Calculated properties

At the r2SCAN+rVV10//rev-vdW-DF2 level, the breakup of surface-bound Rh(CH$_2$CHCH$_2$)$_3$ into adsorbed Rh(CH$_2$CHCH$_2$)$_2$ and CH$_2$CHCH$_2$ fragments on the (211) face of rhodium already carrying 7.9 NH per square nanometer (in-plane cell area 1.78 nm²) (remark: the same calculation in rev-vdW-DF2 missed its lab check on clean surfaces' barriers; an adsorbed state may be short-lived; the slab's lower magnetic state isn't used) shows an E$_a$ from the adsorbed reactant of 0.13 eV. According to rev-vdW-DF2, the reaction Al(CH3CH(CH2)CH3)(acac)* → Al(acac)* + CH3CH(CH2)CH3* on Al/Cu-terminated θ-CuAl2(101) (acac: acetylacetonate) (remark: this method missed its lab check) has an E$_a$ from the adsorbed reactant of 1.06 eV. At the rev-vdW-DF2 level, the dissociation of adsorbed SiClF$_3$ into adsorbed SiF$_3$ and Cl on Ni/Si-terminated NiSi(010) (b < a < c setting) (remark: this method missed its lab check) shows an E$_a$ from the adsorbed reactant of 0.43 eV and an apparent activation barrier, referenced to the gas-phase reactant of 0.17 eV. At the RPBE//rev-vdW-DF2 level, the reaction SiF* → F* + Si* on Si-terminated NbSi2(10-12) precovered with 13.7 Si per nm² (in-plane cell area 1.53 nm²) (remark: the surface itself rearranges; the layer has a lower arrangement that the search missed) shows an E$_a$ from the adsorbed reactant of 0.65 eV and an activation barrier for the back reaction starting from separately adsorbed products of 0.98 eV. At the RPBE//rev-vdW-DF2 level, the reaction Al(iPr-amd)(C2H5)* → Al(C2H5)* + iPr-amd* on Al-terminated Ni2Al3(10-11) (iPr-amd: N,N'-diisopropylacetamidinate) shows an E$_a$ from the adsorbed reactant of 0.79 eV. According to r2SCAN+rVV10//rev-vdW-DF2, surface decomposition of Ir(CH$_2$CHCH$_2$)* to Ir* + CH$_2$CHCH$_2$* over Ir(100) (remark: the same calculation in rev-vdW-DF2 missed its lab check; an earlier saddle may be higher) has an E$_a$ from the adsorbed reactant of 0.46 eV. At the r2SCAN+rVV10//rev-vdW-DF2 level, Al(N(CH$_3$)$_2$)F* → AlF* + N(CH$_3$)$_2$* on the Al/Ru-terminated RuAl(110) surface (remark: the same calculation in rev-vdW-DF2 missed its lab check; the slab's lower magnetic state isn't used) shows an E$_a$ from the adsorbed reactant of 0.42 eV. At the optB88-vdW//rev-vdW-DF2 level, CH$_3$CH(CH$_3$)OH* dissociation into CH$_3$CH(CH$_3$)O* + H* on the Ru(0001) surface at an acac coverage of 2.5 nm⁻² (1.59 nm² cell, acac: acetylacetonate) (remark: the same calculation in rev-vdW-DF2 missed its lab check on clean surfaces' barriers; the barrier may be too high, as the path starts above the reactants' lowest state) shows an E$_a$ from the adsorbed reactant of 0.91 eV. According to rev-vdW-DF2, splitting of chemisorbed CH$_3$CH(CH$_3$)CH$_3$ into adsorbed CH$_3$C(CH$_3$)CH$_3$ and a hydrogen adatom on Al-terminated NiAl(100) (remark: this method missed its lab check) has an E$_a$ from the adsorbed reactant of 1.21 eV and an apparent activation barrier, referenced to the gas-phase reactant of 0.84 eV. According to rev-vdW-DF2, the reaction H2* → 2 H* on Al-terminated Al3Ti(110) precovered with 21.4 H per nm² (in-plane cell area 1.4 nm²) (remark: this method missed its lab check on clean surfaces' barriers; the barrier may be too high, as the path starts above the reactants' lowest state; the layer rearranges into a higher form than its reference, and a lower one may exist; DFT didn't follow the whole path) has an E$_a$ from the adsorbed reactant of 1.52 eV and an apparent activation barrier, referenced to the gas-phase reactant of 1.44 eV. At the RPBE//rev-vdW-DF2 level, the decomposition of CH$_3$* into CH$_2$* and H* over the Mo/Si-terminated (110) facet of MoSi$_2$ in its tetragonal phase shows an E$_a$ from the adsorbed reactant of 0.54 eV. At the optB88-vdW//rev-vdW-DF2 level, the surface reaction SiF$_2$I(a) → SiFI(a) + F(a) on the Si termination of HfSi(210) (unit cell axes b < c < a) (remark: the same calculation in rev-vdW-DF2 missed its lab check) shows an E$_a$ from the adsorbed reactant of 0.33 eV. According to RPBE//rev-vdW-DF2, the reaction (Cp)* → cyclo[CCHCHCHCH]* + H* on Al-terminated D023-ZrAl3(110) has an E$_a$ from the adsorbed reactant of 1.41 eV. At the optB88-vdW//rev-vdW-DF2 level, SiCl$_2$OCH(CH$_3$)$_2$* → CH$_3$CH(CH$_3$)O* + SiCl$_2$* on Si/Ti-terminated Ti$_5$Si$_3$(0001) (remark: the same calculation in rev-vdW-DF2 missed its lab check; the program warned about an electronic state; the barrier may be too low, as DFT didn't follow the whole path) shows an E$_a$ from the adsorbed reactant of 0.91 eV. According to optB88-vdW//rev-vdW-DF2, the reaction SiFI3* → SiFI2* + I* on Co/Si-terminated CoSi2(110) (remark: the same calculation in rev-vdW-DF2 missed its lab check) has an E$_a$ from the adsorbed reactant of 0.15 eV and an apparent activation barrier, referenced to the gas-phase reactant of -0.95 eV. According to optB88-vdW//rev-vdW-DF2, the reaction cyclo[CH2CH2CH2CHCH2CH2CHCH]* → cod* + H* on Al/Cu-terminated η2-CuAl(001) (axes b < c < a) (cod: 1,5-cyclooctadiene) (remark: the same calculation in rev-vdW-DF2 missed its lab check) has an E$_a$ from the adsorbed reactant of 1.55 eV.